Compound & Symmetry & System & Functional & Remark & Result & experiment \\
\hline
Cs5HF4 & I4/m & (1 1 0) surface, 20.1 Å slab & HSE06 & - & calculated min. direct gap 3.684 eV & - \\
GaMoO4F & P4/nmm & (1 0 0) surface, 13.6 Å slab & PBEsol & - & surface energy σ 0.4 J/m² & - \\
Sc2AsO & R-3m & Cl substituting for O, 14.3% Cl & PBEsol & - & DOS within ~0.4 eV of EF 0.373 states/eV per atom & - \\
Sc2Cu2Sn & P4/mbm & - & PBEsol & - & DOS within ~0.2 eV of EF 0.475 states/eV per atom; GH 54.27 GPa; Young's modulus (Voigt–Reuss–Hill average) 137.7 GPa; stiffness matrix element C11 171.7 GPa; stiffness matrix element C12 62.18 GPa; stiffness matrix element C13 75.20 GPa & - \\
CaAlAsO & P63mc & neutral Ar at an interstitial site (Ar_i), 32-atom supercell, elemental reference states & PBEsol & - & defect formation enthalpy ΔHf 3.6 eV & - \\
TaNb & R-3m & - & HISS & - & longitudinal acoustic velocity (polycrystalline average) 4.936 km s⁻¹; speed of sound (shear waves, polycrystal) 2.379 km s⁻¹; elastic-constant Debye temperature TD 301.9 K & Nb0.5Ta0.5 (alloy, Im-3m): Debye temperature = 261 K \\
TaPd3 & P21/m & (1 0 0) surface, 9.5 Å slab & PBEsol & - & WF 4.9 eV & - \\
beta-LiSn & - & (0 0 1) surface, 17.1 Å slab & r2SCAN & - & nearest-neighbor distance averaged over all atoms 3.015 Å; vertical distance between the film's topmost and bottommost nuclei 15.34 Å; minimum interatomic distance 2.993 Å & - \\
Co3Cu2Al2 & R3m & (11-20) surface, 6.5 Å slab & r2SCAN & - & nearest-neighbor distance averaged over all atoms 2.395 Å; vertical distance between the film's topmost and bottommost nuclei 5.832 Å; minimum interatomic distance 2.280 Å & - \\
Al2B3P4As & R3m & - & PBEsol & doubtful: the gap is so narrow that the bands may be inverted & effective mass of electrons 0.37 m₀ & - \\
La2NSeF & C2/m & (110) surface, 3.8 Å film & HSE06 & doubtful: the cells may differ in a second way, such as a distortion that only some of them made, so their differences needn't come from the stated change & EA 1.7 eV & - \\
Sc2PdCuAl4 & Amm2 & - & r²SCAN-L & doubtful: it includes the strain energy of another functional's geometry & formation energy -0.6 eV/atom & - \\